First-principles data

| Crystal | Space group | Case | Functional | Remark | Result |
|---|---|---|---|---|---|
| 4H-SiC (P63mc) doped with antimony to 3.0×10²¹ cm⁻³ (6.25% of the silicon sites) | - | ordered array of neutral impurities on quasi-cubic (k) sites, 4 nearest-neighbor C, pure host's r2SCAN lattice, local symmetry 3m, spin-orbit coupling neglected | LAK on r2SCAN geometries | not checked against measurements; another form is close in energy, and other methods may prefer it | doping-induced shift of the lowest level of the split conduction band edge -0.314 eV; spectral weight of the lowest level of the split conduction band edge 81 %; ΔEC on doping, 2nd-lowest sublevel of the split edge -0.029 eV; spectral weight of the second-lowest level of the split conduction band edge 12 % |
| Si0.75Ge0.25(001)-2×1 with H surface coverage, in-plane lattice constant fixed to that of Si (ε = −1.0%) | - | reaction H* + H* → H2(g) (recombinative desorption) at the two atoms of one dimer (Si-H and Ge-H), 2.36 nm² surface cell | ωB97M-V//r2SCAN+rVV10 with a CCSD(T) cluster correction | not checked against measurements; one random arrangement of the alloy; other bonds change too; the surface rearranged as it relaxed | net reaction energy to the desorbed, separated products 1.88 eV; E_rxn, adsorbed final state, no desorption 1.82 eV; ΔE_des of the gaseous product 0.06 eV |
| Ag | Fm-3m | Ta on Ag's site | DFT-r2SCAN | the same calculation in PBEsol missed its lab check | elastic dipole P, with Pij = P δij (positive for expansion of the host) 0.2 eV |
| non-crystalline SiO2 with 4.1 surface OH groups per square nanometer | - | reaction Ru(tmm)(CO)3 → Ru(tmm)(CO)2* + CO (Ru(tmm)(CO)3 = tricarbonyl(trimethylenemethane)ruthenium) at a full inhibitor layer of 1,3-dimethylimidazol-2-ylidene (bound by IMe + H* → C5H9N2*; 0.7 per nm²), 1.45 nm² supercell | HSE06-D3(BJ)//r2SCAN+rVV10 | not checked against measurements; one patch of a glass that a learned potential made; the slab has a lower form | ΔE, separated reactants → adsorbed products 0.25 eV; energy of the separated products relative to the separated reactants 0.48 eV |
| TiN (100), bare | - | reaction Ru(EtCp)2 → C14H17Ru* + H* (by C-H scission, on the surface's metal atoms; Ru(EtCp)2 = bis(ethylcyclopentadienyl)ruthenium) at a full inhibitor layer of 1,2,4-triazole (bound by triazole → C2H2N3* + ½ H2; 5.6 per nm²), 1.78 nm² surface unit cell, gas-phase pressure of 10 Pa | transition-state theory on r2SCAN+rVV10 | not checked against measurements; from a constrained structure, not a true saddle; the final products' energy is unknown; with estimated vibrations | log₁₀ of the net reaction rate per surface site (s⁻¹) at 150 °C, side reactions ignored -32.8; log₁₀ of the net reaction rate per surface site (s⁻¹) at 250 °C, side reactions ignored -26.7; log₁₀ of the net reaction rate per surface site (s⁻¹) at 350 °C, side reactions ignored -22.5 |
| [Ni(HO2)3(H2O)3]⁻ anion in water | - | octahedral, triplet, ligand bound by 3 O, protonated at O ×3; ligand, in any protonation state: peroxide | ωB97M-V/SMD//B3LYP-D4 with no outer waters | - | lowest Wiberg bond order from Ni to the ligand's O 0.23; highest Wiberg bond order from Ni to the ligand's O 0.24; WBI_min(Ni–OH2) 0.12; largest Ni–water Wiberg bond order 0.14 |
| H-transfer step from adsorbed CHCOH to the Ru(0001) surface, CHCOH* → CCOH* + H* | - | - | RPBE//rev-vdW-DF2 | not checked against measurements | surface reaction energy ΔE, each adsorbate in its own cell 0.06 eV |
| tetragonal polymorph of ZrO2 (P42/nmc) with silicon replacing 6.25% of the host cations | - | epitaxially strained to the (001) plane of the polar phase at -3% biaxial strain, in its own lowest-energy orientation, single Zr30Si2O64 SQS | r2SCAN+rVV10 | this method missed its lab check; the tetragonal cell is distorted, and is tetragonal only on average | mean static dielectric constant at fixed strain 28.8; out-of-plane static k value at fixed strain (4-fold axis perpendicular to the film plane) 19.4; smallest principal value of εr^S (static) 19.1; middle eigenvalue of the static dielectric tensor at fixed strain 30.1; highest principal static relative permittivity at constant strain 37.2 |
| wurtzite AlN with Hf on 6.25% of the cation sites and compensating vacancies on 2.08% of the cation sites | - | (0001) film at -2% biaxial strain, one quasi-random Al44Hf3N48 cell, single domain | DFT-PBEsol | not checked against measurements | e33 1.35 C/m²; e31 -0.70 C/m²; e15 -0.50 C/m²; effective piezoelectric stress coefficient e31,f of a clamped film -1.12 C/m² |
| SiMe3Cl adsorbed on a free monolayer of h-BN | - | coverage 0.74 per nm², intact | r2SCAN+rVV10 | - | adsorbate charge state from Bader charge analysis (net charge, electron gain negative) 0.00 e; adsorption-induced vacuum level shift -0.24 eV |
| amorphous In-Ga-Zn oxide (In:Ga:Zn = 1:1:4) | - | O atom (bonded to 2 Ga and 1 Zn; 3.04 Å from the defect) at an O vacancy holding one H (charge -1; as H on metal; the missing O was bonded to 1 Ga and 2 Zn; nearest metals Zn at 1.6 Å, Zn at 1.7 Å, Zn at 2.1 Å, Zn at 2.2 Å and Zn at 3.3 Å) | HSE06 on r2SCAN geometries | such values missed their lab check; a learned potential made the glass; it may ionize in a larger cell; metals trap two of the electrons, and in HSE06 such forms are almost never as stable as charge +1; includes a lasting rearrangement of the glass | nuclear quadrupole coupling constant C_Q of ¹⁷O 4.79 MHz |
| hydroxylated monoclinic ZrO2 (-111) surface with a bridging OH density of 4.5 nm⁻² | - | reaction HfI4 → HfI3* + I*, 1.33 nm² surface unit cell, gas-phase pressure of 10 Pa | transition-state theory on optB88-vdW//r2SCAN+rVV10 | r2SCAN+rVV10 missed its lab check on sticking probabilities | log10 of the back-reaction rate constant in s⁻¹ at 250 °C 8.6 |
| cleavage of the Si–N bond of the silicon nitride cluster model Si(OH)2F-NHSiH3 by H3PO4 in aqueous solution | - | with 3 extra explicit water molecules and 1 M etchant, via an associative route | ωB97M-V/SMD//B3LYP-D4 | this method missed its lab check; the change with temperature is unreliable; ωB97M-V's Si-N barriers are far below those from measured etch rates | effective activation Gibbs energy at 80 °C (maximum rise above the lowest preceding minimum, reactants included) 49.2 kJ mol⁻¹; log10(k_Eyring/s⁻¹) per bond at 80 °C with 1 mol/L etchant 5.6; effective activation Gibbs energy at 160 °C (maximum rise above the lowest preceding minimum, reactants included) 68.1 kJ mol⁻¹; log10(k_Eyring/s⁻¹) per bond at 160 °C with 1 mol/L etchant 4.7 |
| amorphous In-Ga oxide (In:Ga = 1:1) | - | H atom (neighbours Ga at 1.69 Å (which has 4 O), In at 2.03 Å (5 O); nearest O at 2.48 and 2.48 Å) at interstitial H (charge -1; as H on metal; nearest metals Ga at 1.7 Å, In at 2.0 Å, In at 2.7 Å, Ga at 3.0 Å and In at 3.6 Å) | DFT-r2SCAN | such values missed their lab check, which had only other elements; a learned potential made the glass; usually not the lowest form at this charge | ²H C_Q 0.071 MHz; asymmetry ηQ of the quadrupole coupling tensor 0.17 |
| Al–CH3 bond cleavage in adsorbed Al(CH3), giving Al* + CH3*, on Al/Rh-terminated RhAl(110) | - | - | optB88-vdW//rev-vdW-DF2 | the same calculation in rev-vdW-DF2 missed its lab check | energy barrier for the surface reaction from the adsorbed initial state 1.47 eV |
| Mo(110) (clean surface) | - | tetrakis(dimethylamido)hafnium adsorbed on a full inhibitor layer of acetylacetone (enol) (bound by Hacac → C5H7O2* + ½ H2; 3.3 per nm²), less one molecule per cell,, 1.54 nm² surface unit cell, gas-phase pressure of 10 Pa | transition-state theory on optB88-vdW//r2SCAN+rVV10 | not checked against measurements; with estimated vibrations | log10 of the fractional coverage of physisorbed or chemisorbed intact molecules in equilibrium with the gas at 250 °C, not counting reactions -6.6 |
| Ca–Cd pair (neutral atoms, isolated) | - | most stable electronic state found, E = 0 for the dissociated atoms | scalar-relativistic r2SCAN | not checked against measurements | V(r = 1.2 Å) 63.42 eV; V(r = 1.3 Å) 43.65 eV; V(r = 1.4 Å) 30.36 eV; V(r = 1.5 Å) 21.41 eV; V(r = 1.6 Å) 15.34 eV; V(r = 1.8 Å) 8.281 eV |
| scandium trialuminide (Al3Sc) | Pm-3m | freestanding (111) thin film (t = 3.07 nm), thickness: 13 atomic layers, top-side adsorbate: ordered H at 3.5 atoms/nm², temperature: 300 K, transport direction: [10-1], partitioning: atomic-sphere projection | DFT-r2SCAN | - | ballistic conductance projected onto layer 6 from the top (Al + Sc), normalized to the total 8.7 %; ballistic conductance projected onto layer 7 from the top (Al + Sc), normalized to the total 8.3 %; ballistic conductance projected onto layer 8 from the top (Al + Sc), normalized to the total 8.0 %; ballistic conductance projected onto layer 9 from the top (Al + Sc), normalized to the total 8.1 %; ballistic conductance projected onto layer 10 from the top (Al + Sc), normalized to the total 6.7 %; ballistic conductance projected onto layer 11 from the top (Al + Sc), normalized to the total 6.3 % |
| CH2NCH2* → CH2NCH* + H* on the Mo/Si-terminated (110) surface of tetragonal MoSi2 | - | - | RPBE//rev-vdW-DF2 | - | energy barrier for the surface reaction from the adsorbed initial state 0.59 eV |
| SF4/α-Al2O3(0001) adsorption system, fluorinated surface with 15.3 bridging fluorine atoms/nm² | - | intact molecule, surface coverage 0.73 nm^-2 | r2SCAN+rVV10 | not checked against measurements | energy of adsorption, negative when adsorption is favorable -0.28 eV |
| bixbyite yttrium(III) oxide | - | H_i center, charge 0, spin 1/2, about C3 symmetry, nucleus: O with 4 Y at 2.26 to 2.32 Å and 1 H at 2.51 Å, 2.51 Å from the atom with the most spin, mean of 3 alike | DFT-HSE06 | this charge is never the stable one | site-projected net spin of p character (PAW sphere) 0.044 electrons |
| NHNH on Rh(111) | - | - | rev-vdW-DF2 | - | ΔZPE of adsorption 0.05 eV; sum of net atomic Bader charges over the adsorbate -0.33 e; work function shift on adsorption at 1 adsorbate per 1.01 nm² -0.77 eV; maximum harmonic vibrational wavenumber of the adsorbate 3309 cm^-1 |
| H-transfer step from adsorbed CH3C(CH2)CH3 to the Ir(111) surface, CH3C(CH2)CH3* → CH3C(CH)CH3* + H* | - | - | optB88-vdW//rev-vdW-DF2 | not checked against measurements | surface reaction energy ΔE, each adsorbate in its own cell -0.14 eV |
| β-Si3N4 | P63/m | C on N's site next to C on Si's site, charge +2, spin 1/2, on the N site with 3 Si at a mean 1.73 Å, about Cs symmetry, nucleus: C with 1 N at 1.44 Å, 1 C at 1.47 Å and 1 Si at 1.95 Å, part of the defect and with the most spin | DD-PBE0 on HSE06 geometries | - | isotropic ¹³C hyperfine coupling constant 118 MHz; anisotropic ¹³C HFC A_aniso (A∥ = A_iso + 2A_aniso) 79.0 MHz; Voronoi spin population of the atom 0.765 electrons |
| Zr–Tc pair (neutral atoms, isolated) | - | projectile: Zr, target: Tc at rest, energy: lab frame, scattering: classical, potential: repulsive part, state: lowest found | scalar-relativistic r2SCAN | not checked against measurements | nuclear stopping power per unit atomic number density at 193 eV 422 eV Å²; nuclear stopping power per unit atomic number density at 580 eV 860 eV Å²; nuclear stopping power per unit atomic number density at 1932 eV 1660 eV Å²; nuclear stopping power per unit atomic number density at 5795 eV 2610 eV Å² |
| gas-phase negative ion formation via e⁻ + CF3CH2CHF2 → CHF2CH2CF2⁻ + F | - | parent molecule: 1,1,1,3,3-pentafluoropropane | PBE0-D3(BJ)//ωB97X-D3(BJ) | not checked against measurements | thermochemical onset at 0 K 4.22 eV |
| Mo/o-Hf0.5Zr0.5O2/Mo stack in short circuit ((001)-oriented Pca2_1 film, (110)-oriented metal) | - | 8 cation planes thick, ordered alloy, bcc Mo strained to fit the film, abrupt single-domain model, polarization counted from cubic fluorite, with 1/6 O removed for each outermost cation at its top interface, polarized away from the top interface | TASK on r2SCAN+rVV10 geometries | the same calculation in HSE06 missed its lab check | Schottky barrier for electrons ΦBn (P away from the contact) 2.00 eV; Φn (P pointing toward the interface) 1.74 eV; p-type Schottky barrier with polarisation pointing away from the interface 3.34 eV; EF − EV at the interface that the polarisation points towards 3.60 eV |
| clean AlN(10-10) slab | - | C atom (bonded to 3 H and N; C-N 1.45 Å; one of 2 alike) of intact adsorbed SiH(NMe2)3, adsorbed at an areal density of 1.08/nm² | r2SCAN+rVV10 | at best metastable, as a reacted form is lower | C-H bond length (min) 1.09 Å; max. C-H bond distance 1.10 Å; height above the topmost non-hydrogen atom of the adsorbate-free surface 5.0 Å |
| shorted SrRuO3(001)/BaTiO3(001)/SrRuO3(001) MFM stack (tetragonal P4mm ferroelectric, SrO electrode termination) | - | 17 cation planes thick, ending in TiO2, cubic perovskite SrRuO3 strained to fit the film, abrupt single-domain model, at the interface that the polarization points away from | r2SCAN+rVV10 | not checked against measurements | out-of-plane separation Δz between the film's outermost cations and the electrode's terminating plane 1.95 Å; corrugation of the electrode plane nearest the film 0.06 Å; net Bader charge on the half of the electrode adjacent to the interface 1.61 e/nm²; ⟨q_Bader⟩ of the film's outermost O atoms -1.31 e; maximum height of the film's O atoms above its outermost cation plane 0.10 Å |
| CHNH_ad → CNH_ad + H_ad on the (010) facet of ScSi terminated by both Sc and Si (axis lengths c < a < b) | - | - | harmonic transition-state theory on rev-vdW-DF2 | this method missed its lab check on barriers | log10 of the forward rate coefficient in s⁻¹ at 200 °C 5.1; log10 of the forward rate coefficient in s⁻¹ at 300 °C 6.5; log10 of the forward rate coefficient in s⁻¹ at 400 °C 7.5; log10 of the reverse reaction rate per site in s⁻¹ at unit coverages and 300 °C 5.7 |
| CHCCHCC adsorbed on Al/Co-terminated CoAl(110) | - | - | optB88-vdW//rev-vdW-DF2 | the same calculation in rev-vdW-DF2 missed its lab check | formation energy referenced to gas-phase CH4 and H2 6.10 eV |
| a-Al2O3/ZnO(11-20) | - | model's 11 O atoms bonded to two Al and one Zn in the amorphous Al2O3 in a stack | PBEsol on HSE06 geometries | atoms' shifts narrowly missed their lab check; one small model of the interface; includes this model's interface dipole | average initial-state O 1s core-level shift relative to the mean binding energy inside the ZnO -0.68 eV; min. initial-state O 1s CLS (vs. ZnO interior average) -1.62 eV; highest initial-state O 1s core-level shift with respect to the mean in the ZnO interior 0.17 eV |